First-principles data

intermetallic TaNb<sub>2</sub>Mn<sub>3</sub> [P4/mmm, no. 123] / DFT-r2SCAN / lowest zone-centre optic mode frequency (negative when imaginary): 93.25 1/cm
Y<sub>4</sub>SbS<sub>3</sub> [I4/mmm, no. 139] / PET-MAD-S 1.6 (machine-learned potential) / lowest zone-centre optic mode frequency (negative when imaginary): 58.12 1/cm
LaCO [C2/m] / DFT-PBEsol / lowest zone-centre optic mode frequency (negative when imaginary): 89.86 1/cm
RbAcS2 [P63/mmc] / optB86b-vdW / lowest zone-centre optic mode frequency (negative when imaginary): 30.48 1/cm
MnSbO<sub>2</sub>I [P2<sub>1</sub>/m, no. 11], keeping the CdSbO<sub>2</sub>I lattice / DFT-r2SCAN / lowest zone-centre optic mode frequency (negative when imaginary): 34.70 1/cm
intermetallic HfTaGa [Ima2, no. 46] / DFT-PBEsol / lowest zone-centre optic mode frequency (negative when imaginary): 77.83 1/cm / e-ph coupling constant: 0.308 / electronic mean free path at room temperature: 7.109 nm
YAlCO [P6<sub>3</sub>mc, no. 186] / DFT-HSE06 / lowest zone-centre optic mode frequency (negative when imaginary): 106.9 1/cm
Ga2PN [P4/mmm], +2.4% biaxial strain in the (001) plane, other dimensions held / DFT-HSE06 / lowest zone-centre optic mode frequency (negative when imaginary): -288.4 1/cm
WAl2Cu [P4/mmm] / SG4 / lowest zone-centre optic mode frequency (negative when imaginary): 93.81 1/cm
indium aluminum nitride (In<sub>5</sub>AlN<sub>6</sub>) [P3m1, no. 156] / DFT-PBEsol / lowest zone-centre optic mode frequency (negative when imaginary): 49.11 1/cm
Mn2PtGe [P4/mmm] / AM05 / lowest zone-centre optic mode frequency (negative when imaginary): 135.5 1/cm
rubidium gold chloride (Rb<sub>2</sub>AuCl) [Cmcm, no. 63], -2.4% axial strain in the [010] direction / DFT-r2SCAN / lowest zone-centre optic mode frequency (negative when imaginary): 22.50 1/cm